Calculated properties

We ran vdW-DF2 on AsSc4Se3 (space group Cmmm) (+1% isotropic strain within the (001) plane) and found that its electronic density of states near the Fermi level (within about 0.2 eV) is 0.641 states/eV per atom, its strain-induced change in total energy is 1.549 meV atom⁻¹ and its avg. in-plane stress (+ = tension) is 1.242 GPa.
When CuNbTi (space group P4/nmm) is calculated with PBEsol, the electronic density of states near the Fermi level (within about 0.2 eV) is 0.873 states/eV per atom, the Drude plasma energy ħω_p averaged over directions is 5.146 eV, the in-plane Drude plasma frequency is 5.735 eV, the c-axis Drude plasma frequency is 3.698 eV, the orientationally averaged ρλ figure of merit is 7.964 10⁻¹⁶ Ω m² and the in-plane ρ0 × λ (⊥ c) is 6.373 10⁻¹⁶ Ω m².
We ran r²SCAN+rVV10 on HfS4W (space group P-6m2) and found that its electronic density of states near the Fermi level (within about 0.2 eV) is 0.201 states/eV per atom.
We ran PBEsol on BaZn2AgGe (space group I4mm) (on the lattice of BaMg2AgGe) and found that its electronic density of states near the Fermi level (within about 0.2 eV) is 0.425 states/eV per atom, its Drude plasma energy ħω_p averaged over directions is 4.411 eV, its in-plane Drude plasma frequency is 4.370 eV, its c-axis Drude plasma frequency is 4.493 eV, its orientationally averaged ρλ figure of merit is 17.31 10⁻¹⁶ Ω m² and its in-plane ρ0 × λ (⊥ c) is 16.40 10⁻¹⁶ Ω m².
When Ca2Sb (space group P4/nmm) is calculated with HISS, the electronic density of states near the Fermi level (within about 0.2 eV) is 0.793 states/eV per atom.
When AsCMoTi (space group P-6m2) (using the TiNbCAs cell parameters) is calculated with HSE06, the electronic density of states near the Fermi level (within about 0.2 eV) is 0.338 states/eV per atom.
When TaPt (space group P4/mmm) is calculated with WC, the electronic density of states near the Fermi level (within about 0.2 eV) is 0.569 states/eV per atom and the avg. Fermi velocity vF is 6.187 10⁵ m/s.
We ran PBEsol on Ni2Zn3Zr (space group P6/mmm) and found that its electronic density of states near the Fermi level (within about 0.2 eV) is 0.662 states/eV per atom, its shear modulus (VRH average) is 68.71 GPa, its Young's modulus (Voigt–Reuss–Hill average) is 179.0 GPa, its C11 is 238.4 GPa, its C12 is 113.7 GPa and its C13 is 98.32 GPa.
We ran TM on HfMgPtZn (space group F-43m) (+1.5% biaxial strain in (001), no Poisson relaxation) and found that its electronic density of states near the Fermi level (within about 0.2 eV) is 0.456 states/eV per atom, its avg. Fermi velocity vF is 4.287 10⁵ m/s, its strain-induced change in total energy is 6.525 meV atom⁻¹ and its avg. in-plane stress (+ = tension) is 4.245 GPa.
We ran rVV10 on TiMnTe4 (space group P-3m1) (at 1 GPa) and found that its electronic density of states near the Fermi level (within about 0.2 eV) is 0.613 states/eV per atom, its degree of spin polarisation around EF is -18.32 % and its maximum local spin moment is 2.952 μ_B.
We ran HSE06 on Ag4PdRh (space group Pmmm) and found that its electronic density of states near the Fermi level (within about 0.2 eV) is 0.291 states/eV per atom, its degree of spin polarisation around EF is -30.83 % and its maximum local spin moment is 0.990 μ_B.
We ran HSE06 on InMg2Rh3 (space group Cmmm) (uniaxial strain ∥ [100]: -0.75%) and found that its electronic density of states near the Fermi level (within about 0.2 eV) is 0.315 states/eV per atom, its strain-induced change in total energy is 0.496 meV atom⁻¹ and its axial stress under uniaxial loading (tensile positive) is -1.462 GPa.